First-principles data

formula; symmetry; system; theory; theoretical bandgap [eV]
cubic PdTa7; #200; -; hybrid DFT (HSE06); 0.0
Fe7Co2; P-3m1; +0.5% biaxial strain in the (0001) plane; optPBE-vdW; 0.0